DFT results

With r²SCAN+rVV10 with HSE06 band edges, we obtain for a film of Ni(111) on LaScO3(001) a barrier height Φ_Bn of 2.50 eV.
With r²SCAN+rVV10 with HSE06 band edges, we obtain for P21/m MoTe2(001) on P-3m1 Ge2As2Te5(0001) (remark: this method failed a lab check: a barrier's change between two metals on one substrate) a barrier height Φ_Bn of 0.374 eV and a barrier height Φ_Bp of 0.0777 eV.